Br-adsorbed Ag(100) (θ = 0.8 Br/nm², initially adsorbate-free surface), in-plane supercell area: 1.33 nm2
functional: r2SCAN+rVV10
remark: from a provisional projection
initial-state average ICOHP of the back bonds to Ag left unbroken, for surface Ag that gains 1 added Br neighbours: -0.65 eV
post-modification mean ICOHP of surviving Ag-Ag back bonds at surface Ag bonded to 1 added Br: -0.61 eV